{"formula": "Ba2La4SO7", "sg": "R3m", "case": "+3% biaxial strain in the (0001) plane", "xc": "HSE06", "lattice constant a [Å]": 7.775, "lattice constant c [Å]": 17.93, "density [g/cm³]": 5.172, "mean distance to the nearest neighbour [Å]": 2.491, "shortest distance from La to its first shell of neighbours [Å]": 2.428, "longest distance from La to its first shell of neighbours [Å]": 2.582}
{"formula": "Ru₂PdSi₂", "sg": "P4/mbm, tetragonal", "xc": "HSE06", "theoretical band gap [eV]": 0.0}
{"formula": "Sc₄ZrN₄", "sg": "I4/m, tetragonal", "xc": "PBEsol", "phonon-limited resistivity at 300 K [μΩ cm]": 23}
{"formula": "KLi₂CuO₂", "sg": "I4/mmm, tetragonal", "xc": "SOGGA", "remark": "doubtful", "mean electron mass [m_e]": 0.83}
{"formula": "Zn₃Al", "sg": "Pm3̄m, cubic", "xc": "r²SCAN", "lattice constant a [Å]": 3.904, "density [g/cm³]": 6.229, "mean distance to the nearest neighbour [Å]": 2.760}
{"formula": "Ti₃Fe₆In₂Ga", "sg": "Immm, orthorhombic", "xc": "PBEsol+DMFT", "largest lasting moment of a d shell in the paramagnet [μB]": 0.535, "largest instantaneous moment of a d shell [μB]": 1.804, "mass enhancement of the quasiparticles": 1.663}
{"formula": "ordered LaAl₀.₂₅Ga₀.₇₅", "sg": "Cm, monoclinic", "case": "+1% biaxial strain in the (001) plane", "xc": "r²SCAN", "lowest optical phonon at the zone centre (negative if imaginary) [cm⁻¹]": 66.84}
{"formula": "ordered CuSn₀.₅Si₀.₅S₂", "sg": "I4̄2m, tetragonal", "case": "on the lattice of Cu2CoSiS4", "xc": "SevenNet-l3i5 (machine-learned potential)", "lowest optical phonon at the zone centre (negative if imaginary) [cm⁻¹]": -77.29}
{"formula": "Li₃MoO₃F₃", "sg": "R3, rhombohedral", "xc": "PBEsol", "energy of formation [eV/atom]": -2.5}
{"formula": "Zr4P2Se3S", "sg": "Pm", "case": "-1.5% uniaxial strain along [100]", "xc": "rVV10", "remark": "without LO-TO splitting", "top optical phonon [cm-1]": 363}
{"formula": "PdSiTe", "sg": "F4̄3m, cubic", "xc": "HSE06", "volume [Å³/atom]": 21}
{"formula": "YIn₃GaN₅", "sg": "R3m, rhombohedral", "xc": "HSE06", "density [g/cm³]": 6.279, "mean distance to the nearest neighbour [Å]": 2.105, "lattice constant a [Å]": 3.496, "lattice constant c [Å]": 42.95, "mean distance from the Y site to its 4 nearest neighbours [Å]": 2.208}
{"formula": "WPt₂", "sg": "Immm, orthorhombic", "case": "+3% biaxial strain in the (001) plane", "xc": "PET-OMAD-S (machine-learned potential)", "lowest optical phonon at the zone centre (negative if imaginary) [cm⁻¹]": 94.36}
{"formula": "Al₂Se₂Te", "sg": "I4₁md, tetragonal", "case": "-1.5% uniaxial strain along [100]", "xc": "PBE0", "theoretical band gap [eV]": 4.0}
{"formula": "MnRh", "sg": "Pm-3m", "xc": "PBEsol+DMFT", "remark": "not the ground state", "largest lasting moment of a d shell in the paramagnet [μB]": 3.837, "largest instantaneous moment of a d shell [μB]": 3.960}
{"formula": "ZnN₆", "sg": "C2, monoclinic", "case": "+3% uniaxial strain along [100]", "xc": "HSE06+BSE", "binding energy of the lowest direct exciton [eV]": 2.278, "refractive index at 589 nm with excitons": 1.849}